Calculated properties

Calculations on the etch step (*N)HfF3 + HF(g) + H2O(g) → *NH + HfF4(g) + H2O(g) (HF breaking the last Hf-N back bond, with H2O as the proton's relay; once the site has reacted with 2 HF; Hf in place of the reacting Si atom; the site also has a dative bond to *NH2) on NH2/NH-terminated β-Si3N4(0001) (6.0 NH2/nm², 6.0 NH/nm²) (1.50 nm² cell) with r²SCAN+rVV10 yield a length of the new N-H bond in the product of 1.01 Å.